First-principles data

Task: estimate the r2SCAN with a full core hole result for an O atom (neighbours Zn at 1.96 Å (which has 5 O), In at 2.07 Å (5 O), In at 2.25 Å (6 O), In at 2.30 Å (6 O)) in a-In-Zn-O (cation ratio In:Zn = 2:1) (pristine structure from quench run 5, 1 eV line broadening, absolute energy scale set by the measured peak of ZnO) (remark: not checked against measurements; a learned potential made the glass).
Answer: O K-edge XAS peak cross-section (1st of 4 peaks) 0.93 Mb, absolute height of the 2nd of 4 peaks in the oxygen K-edge absorption spectrum 0.71 Mb, σ$_{abs}$ at the 3rd of 4 O K-edge peaks 0.41 Mb and peak absorption cross section σ$_{peak}$ at the oxygen K edge (4th peak out of 4) 0.38 Mb

Q: What does r2SCAN+rVV10 give for the monoclinic-phase (P21/c) ZrO$_{2}$ (001) capacitor with shorted O-terminated RuO$_{2}$(100) top and bottom electrodes (8 cation planes thick, clamped to the polar phase's lattice, twofold axis a along the polar phase's long axis, rutile RuO2 strained to fit the film, abrupt single-domain model) (remark: not checked against measurements)?
A: The electrode ε$_{2}$ (lower principal value, matched to film, tensile +) is -3.5 % and the electrode ε$_{1}$ (higher principal value, matched to film, tensile +) is -0.8 %.

Q: What does r2SCAN molecular dynamics give for the recoil ejection of SiF2 from the surface of reconstructed a-SiO$_{2}$ surface with OH, further modified with 2.8 HF per nm² (20.83 eV kick of the SiF$_{2}$ group as a whole away from the surface along its normal, attached through 2 Si-O bonds, Si 3.09 Å below the topmost atom, 1.45 nm² cell at 0 K, one trajectory, fragment = kicked atoms with any co-departing ligands, minus dropped ones) (remark: a learned potential made the glass)?
A: The Δz of the departing fragment at 105.17 fs is 3.50 Å.

Task: estimate the r2SCAN+rVV10 result for a shorted capacitor of tetragonal (P4mm) BaTiO3 (001) between O-ended IrO2(110) electrodes (11 cation planes thick, ending in BaO, rutile IrO2 strained to fit the film, single domain, polarity named as it started, at the interface that the polarization points toward) (remark: not checked against measurements; the film didn't stay uniform, so its phase and any polarization are only the starting ones; an interface reacted).
Answer: N$_{contacts}$/A for Ba(film)–Ir(electrode) 14.0 per nm², shortest Ba(film)–Ir(electrode) distance 3.33 Å and average length of interfacial contacts between Ba atoms of the film and Ir atoms of the electrode 3.76 Å

Task: estimate the PBEsol on HSE06 geometries result for a Si–N defect pair (Si$_{Hf}$–N$_{O}$) in ordered Hf$_{0.5}$Zr$_{0.5}$O$_{2}$ (space group Pc, no. 7) (polar orthorhombic phase, Hf and Zr in alternate (001) planes, charge 0, spin 1/2, on the O site with 2 Hf and 1 Zr at a mean 2.11 Å, about C1 symmetry, nucleus: O with 2 Zr at 2.01 to 2.15 Å and 1 Hf at 2.17 Å, 2.91 Å from the atom with the most spin) (remark: this charge is never the stable one).
Answer: ¹⁷O isotropic hyperfine coupling constant -5.57 MHz, anisotropic ¹⁷O hyperfine coupling constant b (A∥ = a + 2b) -3.11 MHz and net unpaired spin inside the atomic Voronoi polyhedron 0.018 electrons

Task: estimate the r2SCAN+rVV10 result for a 5-atom Sn cluster on Si(111), with one CH3 on each top Si atom (lowest flat-lying form) (remark: may include a change of the surface itself; the flat form isn't level).
Answer: minimum intra-cluster Sn-Sn bond length 2.83 Å, shortest bond length to surface H 3.19 Å, q$_{B}$(cluster) 0.08 e, m$_{s}$ of the cluster (Hirshfeld, net) 1.9 Bohr magnetons and adhesion energy of the cluster to the support, without cluster relaxation energy (positive = attractive) 0.58 eV

Task: estimate the harmonic transition-state theory on RPBE//rev-vdW-DF2 result for the reaction Ru(CH2CHCHCH2)(PhEt)* → Ru(cyclo[C(CH2CH2)CHCHCHCHCH])(CH2CHCHCH2)* + H* on Ru(10-15) precovered with 5.9 NH per nm² (1.69 nm² cell, PhEt: ethylbenzene) (remark: the barrier may be far too high, as the path may not begin at the reactant's lowest pose; the layer rearranges into a higher form than its reference, and a lower one may exist; the search may have missed a lower arrangement of the layer; may be too fast, as any rise to the separated fragments isn't counted).
Answer: log10 γ (reaction probability per gas-phase collision with the surface, no blocking by the layer, 300 °C) -21.0

Task: estimate the r2SCAN on r2SCAN+rVV10 geometries result for 2H-WSe2 (P63/mmc) with Ti on 12.5% of the W sites (2.0×10²¹ cm⁻³) (bulk layered crystal, periodic array of neutral dopants, at the undoped r2SCAN+rVV10 lattice, no spin-orbit coupling) (remark: not checked against measurements; its carriers are neither clearly free nor bound).
Answer: undoped-host energy of the conduction valley 0.25 of the way from K toward H, measured from the CBM 0.255 eV, change on doping in the energy of the conduction valley at 0.25 of the way from K to H relative to the band edge -0.020 eV and depth of the K valence valley below the VBM, undoped host 0.225 eV

Q: What does HSE06 (partly with r2SCAN force constants) + T-matrix give for the H interstitial in zinc blende InP (charge state +1) (remark: not checked against measurements; the defect's scattering is probably a little low; a charged defect's resonance can depend on the cell's size; rough, as an atom is too loosely held to be harmonic)?
A: The f$_{res}$,min from the phonon scattering phase shifts, sharp or broad resonance is 1.5 THz.

Q: What does DD-PBE0 on HSE06 geometries give for a vacancy–Hf defect pair (v$_{Al}$–Hf$_{Al}$) in wurtzite AlN (charge +1, spin 3/2, about Cs symmetry, nucleus: Al with 4 N at 1.87 to 1.88 Å, 1.88 Å from the atom with the most spin, mean of 2 alike) (remark: the ground state is unsure)?
A: The quadrupole coupling constant C$_{Q}$(²⁷Al) is 2.97 MHz and the net unpaired spin inside the atomic Voronoi polyhedron is 0.000 electrons.

Q: What does PBEsol on r2SCAN+rVV10 geometries give for (001)-oriented polar orthorhombic Hf$_{0.5}$Zr$_{0.5}$O$_{2}$ (space group Pca2_1) between short-circuited (110)-oriented tungsten electrodes (8 cation planes thick, ordered alloy, bcc W strained to fit the film, single domain, polarization counted from cubic fluorite, with Ga in place of all the outermost cations and 1/2 O removed for each outermost cation at its top interface, polarized toward the top interface) (remark: not checked against measurements; an interface reacted)?
A: The shift in the top-electrode electron injection barrier, referenced to the stoichiometric interface is -0.11 eV.

Q: What does HSE06 on r2SCAN geometries give for interstitial Na at the perfect screw dislocation in Ge (space group Fd-3m) (Burgers vector 1/2⟨110⟩, line along ⟨110⟩, core structure: glide set, reconstructed with a double period, one defect per 16.1 Å of line) (remark: not checked against measurements; an electronic state is unsure)?
A: The equilibrium charge state q at the dislocation core for E$_{F}$ = E$_{VBM}$ + 48% of E$_{g}$ is 1 e and the ground-state charge of the defect in bulk material away from the dislocation, Fermi level 48% of the gap above the valence band edge is 1 e.

Q: What does PBEsol ΔSCF on r2SCAN+rVV10 geometries give for a surface Pd atom (bonded to H and 9 Pd, and to Si of the adsorbate; 0.1 Å above the adsorbate-free surface's top heavy atom) beside reacted SiH2Cl2 (split into Cl2Si (on Pd) and 2 × H (on Pd)) on clean Pd(111) (adsorption density 0.95 nm⁻²) (remark: its lab check passed, but had no case like this; other products may be lower)?
A: The E$_{B}$(Pd 3d5/2) (E$_{F}$ = 0, calibrated to one experimental line) is 335.95 eV and the ΔE$_{B}$(Pd 3d5/2) relative to the substrate line is 0.86 eV.

Task: estimate the r²SCAN result for Sr/W co-substituted Pca2₁ ZrO$_{2}$ (Sr on 3.12% of cation sites, W on 3.12% of cation sites) (stress-free, one Zr$_{30}$SrWO$_{64}$ SQS, most favourable unconstrained ferroelectric reversal path identified in a cell of 32 f.u.) (remark: not checked against measurements).
Answer: ferroelectric switching barrier 13.0 meV per formula unit

Q: What does PBE0-D3(BJ) on r2SCAN+rVV10 geometries give for the reaction Zn-O + H2 → Zn-H + H-O of one molecule with one Zn-O bond in amorphous-phase ZnSnO$_{3}$ (for one 2.07 Å Zn–O bond chosen for a low-energy transition state, attacked Zn bonded to 4 O, leaving O bonded to 3 Zn and 1 Sn at 97°, 111° and 125° to that bond) (remark: a learned potential made the glass)?
A: The calculated band gap E$_{g}$ at Γ of the pristine host (no molecule present) is 3.16 eV and the calculated Γ-point electronic gap of the cell in the initial state (molecule in place, not yet reacted) is 3.14 eV.

Q: What does r²SCAN give for an O atom (neighbours Ga at 1.84 Å (which has 4 O), Zn at 1.99 Å (3 O), In at 2.14 Å (5 O); 2.62 Å from the defect) at an O vacancy with one H 2.3 Å away (charge -1; as H on metal; the missing O was bonded to 2 In and 1 Zn; the metals nearest to the vacant site are In at 1.6 Å, In at 1.8 Å, Zn at 2.3 Å, Zn at 2.8 Å and Zn at 3.3 Å) in amorphous indium gallium zinc oxide with an atomic ratio of In:Ga:Zn = 2:1:2 (remark: not checked against measurements; a learned potential made the glass; metals trap two of the electrons, and in HSE06 such forms are almost never as stable as charge +1; without the cell's charged background, about 0.2 eV higher per unit of positive charge; with the core hole its sign may differ)?
A: The O 1s binding energy shift without final-state effects, relative to the O average in the defect-free film is -0.15 eV and the defect-induced initial-state shift in the O 1s binding energy of the same atom is -0.54 eV.